Task: estimate the r²SCAN+rVV10, from the optical spectrum result for BaCu₂As₂ (barium copper arsenide) (I4/mmm).
Answer: intraband plasma energy ħω_p 4.32 eV

Task: estimate the PBEsol, from the optical spectrum result for BaCaTl (I4mm) (wavelength: 532, thickness: 10).
Answer: intraband plasma energy ħω_p 3.47 eV

Q: What does PBEsol, from the optical spectrum give for Ti3As (Pm-3n) (wavelength: 800, thickness: 10)?
A: The intraband plasma energy ħω_p is 4.10 eV.

Task: estimate the r²SCAN, from the optical spectrum result for IrPtP (F-43m).
Answer: intraband plasma energy ħω_p 4.85 eV

Task: estimate the r²SCAN+D4, from the optical spectrum result for HfSbTe (Immm) (wavelength: 633, thickness: 10).
Answer: intraband plasma energy ħω_p 1.58 eV

Q: What does r²SCAN, from the optical spectrum give for intermetallic MgPdSn (P6̄2m)?
A: The intraband plasma energy ħω_p is 5.05 eV.

Task: estimate the r²SCAN+rVV10, from the optical spectrum result for Pd₂SnTe₃Se₃ (R3).
Answer: intraband plasma energy ħω_p 2.76 eV

Task: estimate the PBEsol, from the optical spectrum result for Na₇CdBC₅₇ (P1) (wavelength: 633, thickness: 10).
Answer: intraband plasma energy ħω_p 2.85 eV

Task: estimate the r²SCAN, from the optical spectrum result for intermetallic BaPbSn₂ (R3̄m).
Answer: intraband plasma energy ħω_p 4.43 eV

Q: What does PBEsol, from the optical spectrum give for intermetallic SrPd₂Ga₂ (I4/mmm) (wavelength: 633, thickness: 10)?
A: The intraband plasma energy ħω_p is 5.53 eV.

Task: estimate the r²SCAN+rVV10, from the optical spectrum result for intermetallic Pt₃In₅Bi (P3m1).
Answer: intraband plasma energy ħω_p 5.72 eV

Task: estimate the r²SCAN, from the optical spectrum result for Y2AsTe (P63/mmc).
Answer: intraband plasma energy ħω_p 3.44 eV